Simulation summary

Task: estimate the r²SCAN result for YbAlPO in Pmc21, #26.
Answer: electron effective mass along the c axis 0.21 m_e, electron m* (∥ b) 0.31 m_e and effective electron mass in the a direction 1.2 m_e

Q: What does r²SCAN give for K2RhO3 in P63/mcm, #193?
A: The hull distance is 2 meV atom⁻¹, the E_coh per atom is 3.90 eV/atom and the D_calc is 4.39 g/cm3.